According to PBE+D3(BJ), W2S3Te (Imm2) has a lattice constant a of 3.231 Å, a lattice constant b of 25.76 Å and a lattice constant c of 5.556 Å.
According to PBEsol, P substituting for Si (site 5 of 9) in GeSi9 (R3m) (1 in 36) has a lattice constant a of 3.859 Å, a lattice constant c of 47.00 Å, a mean distance from the doped site to its 4 nearest neighbours of 2.380 Å and a change in volume per atom of -0.474 %.
According to r2SCAN, an As dopant on a Si site in epsilon-iron monosilicide (substitution level 1/16) (remark: doubtful: the cells may be in different spin or electronic states, so their differences needn't come from the stated change) has a lattice constant a of 4.451 Å, a mean distance from the doped site to its 13 nearest neighbours of 2.601 Å and a change in volume per atom of 3.182 %.
According to PBE, ordered In0.5Ga0.5P (R-3m) has a lattice constant a of 3.785 Å, a lattice constant c of 18.57 Å, a density of 5.329 g/cm³, a mean distance to the nearest neighbour of 2.638 Å and a shortest distance between two atoms of 2.596 Å.